{"compound": "As4 O3 Rh4 S1", "space_group": "Cm, No. 8", "method": "r²SCAN", "⟨d⟩ from the O site to its 4 NNs [Å]": 2.230}